Simulation summary

[r²SCAN] Hf2Pd2AlSb (space group #122): centre of the most intense infrared absorption band = 188 1/cm, integrated IR intensity (strongest peak) = 241 km/mol, sum of IR intensities = 1058 km/mol, highest polar LO phonon frequency = 283 1/cm